DFT results

| compound | system | functional | remark | stable charge across the gap of Si0.25Ge0.75 [e] |
|---|---|---|---|---|
| Ge dangling bond (backed by two Ge and one Si) with N in place of the Ge near the interface of SiO2 on relaxed Si0.25Ge0.75(001) | at a depth of 0.5 Å in the Si0.25Ge0.75 from interface 2 | r2SCAN meta-GGA | one site in one model; shallow levels aren't counted | 0.00 |